Task: estimate the rev-vdW-DF2//r²SCAN+rVV10 result for a neutral Al atom on Si's site in H-saturated 4H-SiC(000-1) (0.98 nm² supercell) (remark: r2SCAN+rVV10 missed its lab check).
Answer: segregation energy from the sixth atomic layer to the second atomic layer, negative if favourable 0.17 eV and ΔE_seg (L6 → L4), <0 favourable -0.02 eV

Task: estimate the HSE06-D3(BJ)//r²SCAN+rVV10 result for a neutral In atom on Ga's site in clean GaAs (111)B substrate with the (2×2) surface structure (1.66 nm² supercell) (remark: r2SCAN+rVV10 missed its lab check).
Answer: segregation energy from the sixth atomic layer to the second atomic layer, negative if favourable -0.18 eV and ΔE_seg (L6 → L4), <0 favourable -0.07 eV

Task: estimate the HSE06-D3(BJ)//r²SCAN+rVV10 result for a neutral In atom on Ga's site in H-passivated GaN(000-1) (H coverage of 3/4 monolayer, surface supercell of 1.05 nm²) (remark: r2SCAN+rVV10 missed its lab check).
Answer: segregation energy from the sixth atomic layer to the second atomic layer, negative if favourable -0.04 eV and ΔE_seg (L6 → L4), <0 favourable -0.07 eV

Task: estimate the RPBE//r²SCAN+rVV10 result for a neutral O atom on C's site in (0001)-oriented 4H-SiC with its surface capped by H atoms (cell area 0.98 nm²) (remark: r2SCAN+rVV10 missed its lab check; includes a rearrangement of the surface).
Answer: segregation energy from the sixth atomic layer to the second atomic layer (negative if favourable) -0.70 eV and segregation energy from the sixth atomic layer to the fourth atomic layer (negative if favourable) -0.12 eV

Task: estimate the rev-vdW-DF2//r²SCAN+rVV10 result for a neutral Be atom on Al's site in clean AlN(10-10) (1.23 nm² cell) (remark: r2SCAN+rVV10 missed its lab check; a carrier lies partly on the slab's underside; includes a rearrangement of the surface; may include the trapping of the dopant's carrier).
Answer: segregation energy from the sixth atomic layer to the second atomic layer, negative if favourable -0.35 eV and ΔE_seg (L6 → L4), <0 favourable -0.09 eV